Within PET-OMat, harmonic, on a structure that the potential relaxed and DFT didn't, zinc-blende GaN is found to have a TO phonon at Γ of 513 cm⁻¹. Measurements on it find a zone-centre TO phonon of 554 cm⁻¹ (zincblende, Raman).
Within vdW-DF2, rock-salt SrS in Fm$\bar{3}$m is found to have a TO phonon at Γ of 173 cm⁻¹. Experiment gives it a zone-centre TO phonon of 194 cm⁻¹ (NaCl type).